MoCp(CO)2(NO) adsorbed on Mo(111)
functional: detailed balance with unit sticking on RPBE//rev-vdW-DF2
remark: the same calculation in rev-vdW-DF2 missed its lab check on binding energies
log10 of the desorption rate constant in s⁻¹ (200 °C): -8.4
log10 of the desorption rate constant in s⁻¹ (300 °C): -3.4
log10 of the desorption rate constant in s⁻¹ (400 °C): 0.1